Bis(ethylbenzene)molybdenum adsorbed on a full inhibitor layer of acetylacetone (enol) (bound by Hacac → C5H7O2* + ½ H2; 2.7 per nm²), less one molecule per cell, on bare (110) face of tungsten (cell footprint 1.48 nm²) was studied in transition-state theory on optB88-vdW//r2SCAN+rVV10 (remark: not checked against measurements; with estimated vibrations), where its Arrhenius Ea for molecular desorption at 250 °C equals 1.08 eV, its log10 of the molecular desorption rate constant in s⁻¹ at 150 °C equals 6.9, its log10 of the molecular desorption rate constant in s⁻¹ at 250 °C equals 9.5 and its log10 of the molecular desorption rate constant in s⁻¹ at 350 °C equals 11.1.
Tricarbonyl(trimethylenemethane)ruthenium adsorbed on a full inhibitor layer of aniline (bound by aniline → C6H6N* + ½ H2; 1.9 per nm²), less one molecule per cell, on bare (0001) face of ruthenium (cell footprint 1.57 nm²) was studied in transition-state theory on r2SCAN+rVV10 (remark: not checked against measurements; with estimated vibrations), where its Arrhenius Ea for molecular desorption at 250 °C equals 4.03 eV, its log10 of the pre-exponential for desorption of the adsorbed molecule without reaction, in s⁻¹, at 250 °C equals 18.2, its log10 of the molecular desorption rate constant in s⁻¹ at 150 °C equals -29.8, its log10 of the molecular desorption rate constant in s⁻¹ at 250 °C equals -20.6 and its log10 of the molecular desorption rate constant in s⁻¹ at 350 °C equals -14.4.
Trimethylaluminium adsorbed on a full inhibitor layer of acetic acid (bound by AcOH + OH* → C2H3O2* + H2O; 5.4 per nm²) on a-Al₂O₃ slab with 7.2 surface OH per nm² (cell footprint 1.11 nm²) was studied in transition-state theory on rev-vdW-DF2//r2SCAN+rVV10 (remark: not checked against measurements; one patch of a glass that a learned potential made; the reference layer relaxed to a lower form; the slab has a lower form; with estimated vibrations), where its Arrhenius Ea for molecular desorption at 250 °C equals 1.10 eV, its log10 of the molecular desorption rate constant in s⁻¹ at 150 °C equals 5.9, its log10 of the molecular desorption rate constant in s⁻¹ at 250 °C equals 8.4 and its log10 of the molecular desorption rate constant in s⁻¹ at 350 °C equals 10.1.
Within transition-state theory on optB88-vdW//r2SCAN+rVV10, pyridine adsorbed on beta-Si₃N₄ (0001) with 6.0 OH and 6.0 NH groups per nm² (cell footprint 1.50 nm²) (remark: not checked against measurements; the slab has a lower form) is found to have an Arrhenius Ea for molecular desorption at 250 °C of 0.79 eV, a log10 of the molecular desorption rate constant in s⁻¹ at 150 °C of 6.9, a log10 of the molecular desorption rate constant in s⁻¹ at 250 °C of 8.8, a log10 of the molecular desorption rate constant in s⁻¹ at 350 °C of 10.0 and a log10 of the molecular desorption rate constant in s⁻¹ at 450 °C of 10.8.
MoOCl4 adsorbed on α-cristobalite SiO₂(101) surface with 4.9 Si-H groups per nm² (cell footprint 1.63 nm²) was studied in transition-state theory on ωB97M-V//r2SCAN+rVV10 (remark: not checked against measurements), where its Arrhenius Ea for molecular desorption at 250 °C equals 0.44 eV, its log10 of the molecular desorption rate constant in s⁻¹ at 150 °C equals 11.5 and its log10 of the molecular desorption rate constant in s⁻¹ at 250 °C equals 12.5.
HfCl4 adsorbed on a full inhibitor layer of trimethoxy(propyl)silane (bound by Si(nPr)(OMe)3 + H* → SiC5H13O2* + CH4O; 2.5 per nm²) on a-HfO₂ slab with 6.7 surface OH per nm² (cell footprint 1.19 nm²) was studied in transition-state theory on HSE06-D3(BJ)//r2SCAN+rVV10 (remark: not checked against measurements; it binds more strongly between the inhibitors; one patch of a glass that a learned potential made; rates may be too high at low temperature; with estimated vibrations), where its Arrhenius Ea for molecular desorption at 250 °C equals 1.08 eV, its log10 of the molecular desorption rate constant in s⁻¹ at 150 °C equals 5.3, its log10 of the molecular desorption rate constant in s⁻¹ at 250 °C equals 7.8 and its log10 of the molecular desorption rate constant in s⁻¹ at 350 °C equals 9.4.
1-hexene adsorbed on bare (110) face of molybdenum (cell footprint 1.12 nm²) was studied in transition-state theory on rev-vdW-DF2//r2SCAN+rVV10 (remark: this method missed its lab check on desorption), where its Arrhenius Ea for molecular desorption at 250 °C equals 2.07 eV, its log10 of the molecular desorption rate constant in s⁻¹ at 150 °C equals -5.6, its log10 of the molecular desorption rate constant in s⁻¹ at 250 °C equals -0.9, its log10 of the molecular desorption rate constant in s⁻¹ at 350 °C equals 2.3 and its log10 of the molecular desorption rate constant in s⁻¹ at 450 °C equals 4.6.
Within transition-state theory on optB88-vdW//r2SCAN+rVV10, N,N-dimethylaniline adsorbed on bare Cu(111) (0.88 nm² cell) (remark: not checked against measurements) is found to have an Arrhenius Ea for molecular desorption at 250 °C of 1.01 eV, a log10 of the molecular desorption rate constant in s⁻¹ at 150 °C of 5.2, a log10 of the molecular desorption rate constant in s⁻¹ at 250 °C of 7.6, a log10 of the molecular desorption rate constant in s⁻¹ at 350 °C of 9.1 and a log10 of the molecular desorption rate constant in s⁻¹ at 450 °C of 10.2.